Computed values

| Crystal | Space group | System | Functional | Remark | Result |
|---|---|---|---|---|---|
| film of I4/mmm Bi2O2Se(112) on Pnma Ca2GeO4(100) | - | - | r2SCAN+rVV10 with HSE06 band edges | - | valence band lineup (Bi2O2Se measured from Ca2GeO4) 1.97 eV; conduction band lineup (Bi2O2Se measured from Ca2GeO4) -2.53 eV |
| I-42d CuInSe2(110) covered by F-43m InSb(110) | - | - | r2SCAN+rVV10 | - | work of separation 0.529 J m-2; shortest interatomic distance across the interface 2.59 Å; interfacial dipole -0.261 eV |
| Cmcm TiSi2(021) on P63/mmc NiAs(10-10) | - | - | r2SCAN+rVV10 | - | work of separation 2.14 J m-2; shortest interatomic distance across the interface 2.25 Å; contact potential difference -0.175 eV |
| a-Y2Zn2O5–4H-SiC interface | - | - | r²SCAN | a learned potential made the glass | insulator density 5.14 g/cm³; insulator's high-frequency relative permittivity ε∞ 3.82 |
| film of Fm-3m PbF2(110) on I-42d AgGaSe2(101) | - | - | r2SCAN+rVV10 with HSE06 band edges | - | valence band lineup (PbF2 measured from AgGaSe2) -2.80 eV; conduction band lineup (PbF2 measured from AgGaSe2) 1.24 eV |
| interface between Ti3Tl and a-HfO2 | - | - | r2SCAN with HSE06 band edges | a learned potential made the glass; doubtful | p-type Schottky barrier height 4.19 eV |
| TiIrGe | Pnma | (2 1 0)-oriented surface | r²SCAN | - | specific surface energy 1.74 J m-2 |
| P4/mmm CoPt(001) contact to R-3m MgCN2(01-12) | - | - | r2SCAN+rVV10 with HSE06 band edges | this method failed a lab check: a barrier's change between two metals on one substrate | n-type Schottky barrier height 2.31 eV; p-type Schottky barrier height 2.72 eV |
| Pnma GdAlO3(001) on Fm-3m K2Se(110), fit 2 | - | - | r2SCAN+rVV10 | - | work of separation 0.886 J m-2; shortest interatomic distance across the interface 2.54 Å; interfacial dipole 1.81 eV |
| Y(10-10)/1L MoSe2 junction | - | - | r2SCAN+rVV10 with HSE06 band edges | the sheet didn't stay whole; this method failed a lab check: a barrier's change between two contacts, against spectra | n-type Schottky barrier height 0.818 eV; p-type Schottky barrier height 0.987 eV |
| film of P63/m Si3N4(10-10) on Fm-3m Xe(111) | - | - | r2SCAN+rVV10 with HSE06 band edges | - | valence band lineup (Si3N4 measured from Xe) -0.116 eV; conduction band lineup (Si3N4 measured from Xe) -1.30 eV |
| Fm-3m Ir(111) contact to P-3m1 Nd2O2S(0001) | - | - | r2SCAN+rVV10 with HSE06 band edges | this method failed a lab check: a barrier's change between two metals on one substrate; 4f levels left out | n-type Schottky barrier height 2.20 eV; p-type Schottky barrier height 1.70 eV |